DFT results

GeSi<sub>3</sub> (space group Pmc2<sub>1</sub>), applied [001]–[100] shear of +2.25%; r2SCAN meta-GGA; energy relative to the unstrained cell: 1.712 meV/atom; shear stress: 1.175 GPa
TaNbO<sub>4</sub> (space group Pmmm), +2.4% uniaxial deformation along [010], cell otherwise fixed; DFT (PBEsol) (remark: doubtful); energy relative to the unstrained cell: 10.76 meV/atom